Computed values

isolated slab of 6 cation layers cleaved from bulk Fm-3m fluorite CeO2 parallel to (111), 1×2 cell, bare, doped with 2 La for Ce and 1 O vacancy per 102 Å² cell, dopants in the outermost cation layer
functional: one-shot HSE06 on r2SCAN+rVV10 orbitals and geometries
remark: not checked against measurements
solution energy (taking up hexagonal La2O3 and giving off fluorite CeO2): -0.558 eV per La

unsupported ultrathin film of rutile-phase TiO2 (P42/mnm) consisting of 6 cation planes parallel to (110), 2×1 cell, bare, doped with 1 La for Ti and 1 F for O per 38 Å² cell, dopants in the second cation layer
functional: r2SCAN+rVV10
remark: not checked against measurements
solution energy (taking up hexagonal La2O3 and HF and giving off rutile TiO2 and H2O): 0.581 eV per La
doping-induced change in the vacuum level difference (dopant-side surface minus opposite surface): 0.44 eV

freestanding (100)-oriented Hf0.5Zr0.5O2 thin film 6 cation layers thick, cut from the ferroelectric orthorhombic Pca2_1 phase, polar axis c, Hf and Zr in alternate planes, 1×2 cell, bare, doped with 1 La for Hf and 1 F for O per 51 Å² cell, dopants in the outermost cation layer at the face with the lower vacuum level before doping
functional: r2SCAN on r2SCAN+rVV10 geometries
remark: not checked against measurements; the doped film is only metastable
La incorporation energy from hexagonal La2O3 and HF with monoclinic HfO2 and H2O formed: -2.475 eV per La
dopant-induced change in the vacuum energy difference across the slab (surface with higher E_vac before doping minus the opposite surface): 0.88 eV

freestanding (111)-oriented ZrO2 thin film 6 cation layers thick, cut from the ferroelectric orthorhombic Pca2_1 phase, polar axis c, 1×2 cell, with 2 × (OH⁻ added on the positive face and H⁺ added on the negative face), doped with 2 La for Zr and 1 O vacancy per 92 Å² cell, dopants in the outermost cation layer at the polarization's negative face
functional: LDA on r2SCAN+rVV10 geometries
remark: not checked against measurements; includes a lasting rearrangement of the host
La dopant formation energy with hexagonal La2O3 as source and monoclinic ZrO2 as sink: -1.063 eV per La

unsupported ultrathin film of rutile-phase GeO2 (P42/mnm) consisting of 6 cation planes parallel to (110), 2×1 cell, bare, doped with 2 La for Ge and 1 O vacancy per 36 Å² cell, dopants in the outermost cation layer
functional: LDA on r2SCAN+rVV10 geometries
remark: not checked against measurements
solution energy (taking up hexagonal La2O3 and giving off rutile GeO2): -0.073 eV per La
doping-induced change in the vacuum level difference (dopant-side surface minus opposite surface): -3.34 eV

freestanding (001)-oriented HfO2 thin film 6 cation layers thick, cut from the ferroelectric orthorhombic Pca2_1 phase, polar axis c, 1×2 cell, with 2 × (OH⁻ added on the positive face and H⁺ added on the negative face), doped with 2 La for Hf and 1 O vacancy per 52 Å² cell, dopants in the middle layers
functional: LDA on r2SCAN+rVV10 geometries
remark: not checked against measurements; the doped film is only metastable; includes a rearrangement of a face
La dopant formation energy with hexagonal La2O3 as source and monoclinic HfO2 as sink: 0.017 eV per La